gaseous Sn(Me-amd)2 (Me-amd: N,N'-dimethylacetamidinato) was studied in PBE0-D3(BJ), where its shortest Sn-N distance (centre to ligand) equals 2.189 Å, its longest Sn-N distance (centre to ligand) equals 2.359 Å, its intrinsic atomic orbital charge on the central Sn equals 0.70 e and its Bader charge on the central Sn equals 1.22 e. gaseous Sn(NH2)4⁻ (doublet, anion of: tetraamidotin) was studied in ωB97X-D3(BJ), where its shortest Sn-N distance (center to ligand) equals 2.085 Å, its longest Sn-N distance (center to ligand) equals 2.182 Å, its smallest N-Sn-N angle equals 91 degrees and its largest N-Sn-N angle equals 177 degrees. Within PBE0-D3(BJ), gaseous Sn(nacnac)2 (nacnac: N,N'-dimethyl-2,4-pentanediiminato) is found to have a shortest Sn-N distance (centre to ligand) of 2.198 Å, a longest Sn-N distance (centre to ligand) of 2.340 Å, an intrinsic atomic orbital charge on the central Sn of 0.70 e and a Bader charge on the central Sn of 1.26 e.